Simulation summary

formula; system; functional; remark; titanium–hydrogen bond length [angstrom]; minimum Ti–Si bond length [angstrom]; longest Ti-Si bond distance [angstrom]; substrate–adsorbate bond distance d(Ti–C) [angstrom]; substrate–adsorbate bond distance d(Ti–Ru) [angstrom]
bare C54-TiSi2(001); "surface Ti atom (bonded to H and 8 Si, and to C and Ru of the adsorbate; level with the adsorbate-free surface's top heavy atom; one of 2 alike) beside intact adsorbed RuCp2, coverage 0.64 per nm²"; r2SCAN+rVV10; "the thin slab distorts; the surface is metastable, as it has a lower form; partly dissociated, with a bond stretched by over 18%"; 2.13; 2.52; 2.93; 2.52; 3.07